Simulation summary

When AsS2Sc3 (Immm) is calculated with r2SCAN, the volume is 18.6 Å³/atom.
When LaMg10Pd2 (Fmmm) is calculated with r2SCAN, the volume is 21.9 Å³/atom.
When BePo (R3m) (no spin) is calculated with r2SCAN, the volume is 25.4 Å³/atom.
When NNb2 (P-3m1) is calculated with r2SCAN, the volume is 13.7 Å³/atom.
We ran r2SCAN on As12AuGe8P4Zn7 (P1) and found that its volume is 22.0 Å³/atom.
We ran r2SCAN on BTiV2 (Cmcm) (treated as non-magnetic) and found that its volume is 12.2 Å³/atom.
When BaNaSe3Y (Cmcm) is calculated with HSE06, the volume is 28.2 Å³/atom.
When CaO5V2 (Pmmn) is calculated with HSE06, the volume is 12.6 Å³/atom.
When Ti2FeIrSb2 (R3m) is calculated with r2SCAN, the volume is 18.6 Å³/atom.
When In6IrO12 (R-3) is calculated with r2SCAN, the volume is 12.2 Å³/atom.
When Sc6Se5 (C2/m) is calculated with r2SCAN+rVV10, the volume is 21.0 Å³/atom.
When MgNiO4Si (Imma) is calculated with r2SCAN+U, the volume is 9.3 Å³/atom.
When CuRa (P63/mmc) is calculated with r2SCAN+rVV10, the volume is 36.8 Å³/atom.
We ran r2SCAN on AlLa2Pt4Si3 (P-4m2) and found that its volume is 18.5 Å³/atom.
When C16IrW15 (Fmm2) is calculated with r2SCAN, the volume is 10.4 Å³/atom.
We ran r2SCAN+rVV10 on Bi6O12Se (R-3) and found that its volume is 14.8 Å³/atom.